First-principles data

1. hexagonal Al₉Co₂Sr (space group #191): HISS density of states within about 0.4 eV of the Fermi level 0.119 states/eV per atom
2. hexagonal Ti₃GeN₂ (space group #194), neutral germanium vacancy defect (Vac_Ge), 48-atom cell: SG4 density of states within about 0.4 eV of the Fermi level 0.506 states/eV per atom
3. tetragonal InSrBa₂O (space group #123), neutral barium vacancy defect (Vac_Ba), 40-atom cell: HSE06 density of states within about 0.4 eV of the Fermi level 0.540 states/eV per atom
4. Ga3Al5N7As (space group Cm), neutral N vacancy (site 1 of 7), 32-atom cell: r2SCAN density of states within about 0.4 eV of the Fermi level 0.095 states/eV per atom